First-principles data

According to r2SCAN, a (100)-oriented surface of Cs2RbMnO4 in #44 (12.5 Å thin film) has a magnetic moment per atom of 0.25 Bohr magnetons per atom.
At the PBEsol level, Ca2MnN3 in #2 shows a magnetic moment per atom of 0.01 Bohr magnetons per atom.